Calculated properties

Ba2AuZn (R3m) / r2SCAN+rVV10 / shear modulus: 5.4 GPa / elastic modulus: 14.8 GPa / transverse contraction ratio: 0.36 / mass density: 5.74 g/cc / hydrostatic bulk modulus: 15.6 GPa / AU: 2.0
Nb2VFe5B2 (P4/mbm) / DFT (r2SCAN) / average volume per atom: 11.0 Å³ per atom
Rh2AuIn (P4/mmm) / DFT (r2SCAN) / DOS at the Fermi level (SOC included): 0.69 per eV per atom
YSc2Mg9 (R-3m) / DFT (r2SCAN) / g(EF): 0.77 per eV per atom
Ir2HfIn (I4/mmm) / DFT (r2SCAN) / calculated energy gap: 0.00 eV
SrMg (Cmcm) / DFT (r2SCAN) / mean Bader effective charge QB of Sr: 1.15 e / mean Bader effective charge QB of Mg: -1.15 e
Ca3Zn4Si2 (C2/m) / DFT (r2SCAN) / dNN(Zn–Si): 2.44 Å / dNN(Ca–Si): 3.12 Å / dNN(Ca–Zn): 3.14 Å
C4H4Br2O4 (P21/c) / r2SCAN+rVV10 / hull distance: 145 meV atom⁻¹ / cohesive energy Ec: 4.54 eV atom⁻¹ / mass density: 2.62 g/cc